DFT results

Calculations on CaGeCl4 (P4/nmm, tetragonal) with HSE06 yield a calculated energy gap of 4.09 eV.